DFT-HSE06 run on ordered Mg0.6Zn0.4O (space group C2/m, #12), +0.75% biaxial strain in the (010) plane finished: longest Mg–X distance (X = first-shell neighbor) = 2.131 Å, relative change in the (010) interplanar spacing = -0.418 %
DFT-r2SCAN run on ordered BaMgSe0.5S1.5 (space group Pmm2, #25) finished: longest Mg–X distance (X = first-shell neighbor) = 2.596 Å
DFT-r2SCAN run on MgCd2Te3 (space group Cmc2_1, #36) finished: longest Mg–X distance (X = first-shell neighbor) = 2.800 Å
DFT-r2SCAN run on Mg3ZnO4 (space group Cmmm), +3.6% biaxial strain in the (001) plane finished: longest Mg–X distance (X = first-shell neighbor) = 2.184 Å, relative change in the (001) interplanar spacing = -1.617 %
DFT-r2SCAN run on Mg3CdSSeTe2 (space group Cm), at 3 GPa finished: longest Mg–X distance (X = first-shell neighbor) = 2.714 Å, ΔV/V = -5.724 %
DFT-r2SCAN run on ordered Mg0.5Zn0.5O (space group Pmn2_1, #31), +0.8% biaxial strain in the (001) plane finished: longest Mg–X distance (X = first-shell neighbor) = 1.990 Å, relative change in the (001) interplanar spacing = -1.224 %